{"formula": "rhombohedral ordered Ge0.125Si0.875", "sg": "R-3m", "case": "+0.8% isotropic strain within the (0001) plane", "xc": "DFT-PBEsol", "V/N [Å^3/atom]": 22}
{"formula": "Mg2Hg3Te5", "sg": "I-4m2", "case": "+1.6% biaxial strain in the (001) plane", "xc": "CAM-B3LYP", "remark": "doubtful: the k-mesh, or the interpolation on it, may be too coarse", "calculated energy band gap [eV]": 3.8}
{"formula": "tetragonal CrPt5", "sg": "P4/mmm", "xc": "vdW-DF2", "ΔE_f [eV/atom]": -0.1}
{"formula": "orthorhombic Cd3Zn2S4Se", "sg": "Imm2", "xc": "DFT-PBEsol", "ΔE_f [eV/atom]": -0.5}
{"formula": "orthorhombic C14H8N2Se3", "sg": "Pca2_1", "case": "external pressure of 4 GPa", "xc": "MS0", "calculated energy band gap [eV]": 1.3}
{"formula": "rhombohedral KLaIn2Cl6", "sg": "R3", "xc": "MACE-MPA-0 (machine-learned potential)", "remark": "without LO-TO splitting", "maximum zone-center phonon frequency (no LO-TO splitting) [cm-1]": 229}
{"formula": "trigonal V3Se4Te2", "sg": "P3m1", "case": "ferromagnetic", "xc": "GAM", "magnetization M [μB per atom]": 0.3}
{"formula": "tetragonal Y2ZrO2", "sg": "I4/mmm", "xc": "DFT-PBEsol", "V/N [Å^3/atom]": 21}